compound	symmetry	system	functional	remark	isotropic hf interaction constant a of ⁶⁹Ga [MHz]	dipolar hyperfine coupling T(⁶⁹Ga) (A∥ = A_iso + 2T) [MHz]
wurtzite GaN	#186	Ge(Ga)–Mn(Ga), charge +1, spin 2, about C1 symmetry, nucleus: Ga with 4 N at 1.93 to 1.95 Å, 3.21 Å from the atom with the most spin	DD-PBE0 on HSE06 geometries	the isotropic part lacks core polarization	15.8	1.07
beta-Ga₂O₃	#12	Ca(Ga)–In(Ga), charge +1, spin 1, on the Ga site with 6 O at a mean 2.00 Å and the Ga site with 6 O at a mean 2.00 Å, about C1 symmetry, nucleus: Ga with 6 O at 1.93 to 2.07 Å, 5.26 Å from the atom with the most spin	r2SCAN on HSE06 geometries	the isotropic part lacks core polarization; in a test radical the isotropic part was over 25% off the all-electron value	-22.4	-0.30